First-principles data

Formula, Symmetry, System, Theory, Remark, Result
tetragonal CFe2Ga2Y, P4/mmm, -, vdW-DF-cx, -, mean density of states in a window of roughly ±0.2 eV centred on EF 0.640 states/eV per atom
cubic AlGeNi, F-43m, uniaxially strained by +1.6% along [110], r2SCAN+SOC, -, "mean density of states in a window of roughly ±0.2 eV centred on EF 0.332 states/eV per atom; Fermi velocity averaged over the Fermi surface 9.045 10⁵ m/s; strain energy per atom 1.823 meV/atom; uniaxial stress (+ tensile, − compressive) 2.646 GPa"
wolframite-type MoNiO4, -, -3% biaxial (001) strain at constant perpendicular cell length, HSE06, not the ground state, nearest-neighbor distance averaged over all atoms 1.833 Å; minimum first-shell distance around Mo 1.760 Å; maximum first-shell bond length around molybdenum 2.103 Å
orthorhombic Cd3PbSe3Te, Pmm2, +3% biaxial (010) strain at constant perpendicular cell length, rev-vdW-DF2, -, computed band gap 1.1 eV